Calculated properties

amorphous Ga-Zn oxide (Ga:Zn = 1:5), Zn atom (bonded to 3 O and 1 H; to 4 O without the defect; 1.71 Å from the defect) at interstitial H (charge -1; as H on metal; nearest metals Zn at 1.6 Å, Zn at 1.7 Å, Zn at 2.5 Å, Zn at 3.0 Å and Ga at 3.0 Å) by LAK on r2SCAN geometries (remark: such values missed their lab check; a learned potential made the glass; usually not the lowest form at this charge; includes a lasting rearrangement of the glass) => quadrupole coupling C_Q of ⁶⁷Zn -15.6 MHz
a-GaZnO (Ga:Zn = 1:2), Zn atom (bonded to 4 O; 3.93 Å from the defect) at an O vacancy holding one H (charge +1; as H on metal; the missing O was bonded to 1 Ga and 2 Zn; nearest metals Ga at 1.7 Å, Zn at 1.9 Å, Zn at 3.3 Å, Zn at 3.3 Å and Ga at 3.3 Å) by r2SCAN (remark: such values missed their lab check; a learned potential made the glass) => quadrupole coupling C_Q of ⁶⁷Zn 19.7 MHz, field-gradient asymmetry η 0.13